gas-phase dissociative ionization e⁻ + Ru(allyl)2(CO) → Ru(allyl)(CO)⁺ + allyl + 2 e⁻
functional: ωB97M-V//ωB97X-D3(BJ)
remark: not checked against measurements
thermochemical threshold E_th(0 K): 9.75 eV

gas-phase dissociative electron attachment e⁻ + InMe2(CH2tBu) → InMe(CH2tBu) + CH3⁻
functional: PBE0-D3(BJ)//ωB97X-D3(BJ)
remark: not checked against measurements
thermochemical threshold E_th(0 K): 2.68 eV

gas-phase dissociative electron attachment e⁻ + AlH2Et → AlHEt⁻ + H
functional: PBE0-D3(BJ)//ωB97X-D3(BJ)
remark: not checked against measurements
thermochemical threshold E_th(0 K): 2.48 eV

reaction AlH2(AsH3)(g) + e⁻ → AlH2⁻(g) + AsH3⁺(g) + e⁻
functional: CCSD(T)//ωB97X-D3(BJ)
remark: not checked against measurements
thermochemical threshold E_th(0 K): 9.00 eV

the gas-phase ion-pair formation e⁻ + AlOCl2 → AlOCl⁺ + Cl⁻ + e⁻
functional: CCSD(T)//ωB97X-D3(BJ)
remark: not checked against measurements
thermochemical threshold E_th(0 K): 9.68 eV

gas-phase dissociative electron attachment e⁻ + AlCl2(NMe2) → AlCl(NMe2)⁻ + Cl
functional: B2GP-PLYP-D3(BJ)//ωB97X-D3(BJ)
remark: not checked against measurements
thermochemical threshold E_th(0 K): 3.40 eV

dissociative ionization of gaseous ZnO by electron impact to give Zn + O⁺ + 2 e⁻
functional: CCSD(T)//ωB97X-D3(BJ)
remark: not checked against measurements; the neutral has a lower form
thermochemical threshold E_th(0 K): 14.56 eV

gas-phase ion-pair formation e⁻ + nHexNH2 → CH3CH2CH2CH2CH2CHNH2⁺ + H⁻ + e⁻, parent molecule: hexylamine
functional: B2GP-PLYP-D3(BJ)//ωB97X-D3(BJ)
remark: not checked against measurements
thermochemical threshold E_th(0 K): 8.75 eV

SnH(CO)⁺ formation from gas-phase SnH2(CO) (e⁻ + SnH2(CO) → SnH(CO)⁺ + H + 2e⁻)
functional: r2SCAN-D4//ωB97X-D3(BJ)
remark: not checked against measurements
thermochemical threshold E_th(0 K): 9.80 eV

Co(CO)3⁻ + I dissociation channel of electron attachment to an isolated CoI(CO)3 molecule
functional: r2SCAN-D4//ωB97X-D3(BJ)
remark: not checked against measurements; the double hybrid and the other functionals disagree; a ground state's spin is unsure
thermochemical threshold E_th(0 K): 0.17 eV

gas-phase dissociative ionization e⁻ + InMe2(SiCl3) → InMe2⁺ + SiCl3 + 2 e⁻
functional: PBE0-D3(BJ)//ωB97X-D3(BJ)
remark: not checked against measurements
thermochemical threshold E_th(0 K): 8.54 eV

gas-phase ion-pair formation e⁻ + GeMe2(CF3) → GeMe2⁺ + CF3⁻ + e⁻
functional: PBE0-D3(BJ)//ωB97X-D3(BJ)
remark: not checked against measurements
thermochemical threshold E_th(0 K): 8.34 eV

gas-phase ion-pair formation e⁻ + Mo(OMe)4 → Mo(OMe)3⁺ + OCH3⁻ + e⁻
functional: r2SCAN-D4//ωB97X-D3(BJ)
remark: not checked against measurements; a ground state's spin is unsure
thermochemical threshold E_th(0 K): 8.20 eV

the gas-phase ion-pair formation e⁻ + PhNO2 → Ph⁺ + NO2⁻ + e⁻, parent molecule: nitrobenzene
functional: B2GP-PLYP-D3(BJ)//ωB97X-D3(BJ)
remark: not checked against measurements
thermochemical threshold E_th(0 K): 9.10 eV

gas-phase dissociative ionization e⁻ + AlMe2(tBu) → AlMe(tBu)⁺ + CH3 + 2 e⁻
functional: r2SCAN-D4//ωB97X-D3(BJ)
remark: not checked against measurements
thermochemical threshold E_th(0 K): 9.34 eV

dipolar dissociation (DD) channel e⁻ + TaH5 → H⁻ + [TaH4]⁺ + e⁻ (gas phase)
functional: CCSD(T)//ωB97X-D3(BJ)
remark: not checked against measurements
thermochemical threshold E_th(0 K): 9.81 eV

gas-phase dissociative ionization e⁻ + SnCl2(OMe2) → SnCl(OMe2)⁺ + Cl + 2 e⁻
functional: PBE0-D3(BJ)//ωB97X-D3(BJ)
remark: not checked against measurements
thermochemical threshold E_th(0 K): 10.15 eV

the gas-phase dissociative electron attachment e⁻ + WO2(NH2) → WO2 + NH2⁻
functional: r2SCAN-D4//ωB97X-D3(BJ)
remark: not checked against measurements
thermochemical threshold E_th(0 K): 4.08 eV

gas-phase DEA pathway from SiF(NH2)2 to the fragment anion NH2⁻ and its neutral counterpart SiF(NH2)
functional: CCSD(T)//ωB97X-D3(BJ)
remark: not checked against measurements
thermochemical threshold E_th(0 K): 1.74 eV

gas-phase ion-pair formation e⁻ + SiF3(OtBu) → SiF2(OtBu)⁺ + F⁻ + e⁻
functional: PBE0-D3(BJ)//ωB97X-D3(BJ)
remark: not checked against measurements
thermochemical threshold E_th(0 K): 11.08 eV

WH3⁺ (rearranged) + H + 2e⁻ channel in the electron ionization of gas-phase WH4
functional: PBE0-D3(BJ)//ωB97X-D3(BJ)
remark: not checked against measurements; a ground state's spin is unsure
thermochemical threshold E_th(0 K): 11.40 eV

gas-phase dissociative ionization e⁻ + Al(MeCp) → Al + MeCp⁺ + 2 e⁻
functional: PBE0-D3(BJ)//ωB97X-D3(BJ)
remark: not checked against measurements; a ground state's spin is unsure
thermochemical threshold E_th(0 K): 11.78 eV

the gas-phase ion-pair formation e⁻ + RhClBr → RhCl⁺ + Br⁻ + e⁻
functional: B2GP-PLYP-D3(BJ)//ωB97X-D3(BJ)
remark: not checked against measurements
thermochemical threshold E_th(0 K): 8.30 eV

the gas-phase dissociative electron attachment e⁻ + WF3(NH2) → WF2(NH2)⁻ + F
functional: ωB97M-V//ωB97X-D3(BJ)
remark: not checked against measurements
thermochemical threshold E_th(0 K): 4.48 eV